| crystal | theory | remark | activation barrier relative to the adsorbed reactant [eV] |
|---|---|---|---|
| the reaction cyclo[C(CH3)(O)CHCHCHCH]* → CH3C(O)CHCHCHCH* on Ru(0001) | rev-vdW-DF2 | this method missed its lab check | 0.62 |
| Mo(PF3)3* dissociation into Mo(PF3)2* and PF3* on Mo(110) | optB88-vdW//rev-vdW-DF2 | the same calculation in rev-vdW-DF2 missed its lab check; the saddle is mainly another motion than the bond's breaking | 0.33 |